Simulation summary

r2SCAN+D3(BJ) predicts that a neutral Se-site vacancy (site 3 of 3) in WSe$_6$ICl$_6$ (space group P$\bar{1}$) (28-site supercell, all Δμ = 0 relative to the elemental phases) has a formation energy of 0.45 eV.
r2SCAN+D3(BJ) predicts that ZrSSe (space group P6$_3$mc) has a lattice constant a of 3.733 Å and a lattice constant c of 12.16 Å.
hybrid DFT (HSE06) predicts that Zr$_6$MnInBi (space group P$\bar{6}$) has a computed band gap of 0.00 eV.
DFT (PBEsol) predicts that Ag$_{12}$InAu$_3$ (space group Im$\bar{3}$m) has a formation energy of -0.05 eV per atom.
DFT (PBEsol) predicts that CoFe$_2$Se$_4$ (space group C2/m) has a shortest distance between two atoms of 2.308 Å.
DFT (PBEsol) predicts that In$_2$Sn$_7$(0001) (space group P$\bar{3}$1m) (8.6 Å slab) has a work function of 3.88 eV.
MACE-MPA-0 (machine-learned potential) gives a Si substitutional on Bi in Cu$_2$BiO$_4$ (space group C2/c) (substituted fraction x = 1/4) a substitution energy of -1.46 eV.
DFT (r2SCAN) predicts that a neutral In-site vacancy in Zr$_2$PtPdCu$_2$In$_2$ (space group P$\bar{4}$m2) (32-site supercell, all Δμ = 0 relative to the elemental phases) has a formation energy of 1.54 eV.